Simulation summary

r2SCAN+rVV10 predicts that a Mn atom occupying a Pt lattice site in niggliite (SnPt) (with 6.25% manganese) has a density of electronic states g(E) within roughly 0.4 eV on either side of the Fermi level of 0.376 states/eV per atom, a spin polarisation in the vicinity of the Fermi level of -5.05 %, a M_tot per cell of 3.159 μB and a maximum local spin moment of 3.617 μB.
v2-sregTM gives HgAsP(11-20) (space group R3m) (thickness t = 5.2 Å) an EA of 3.85 eV.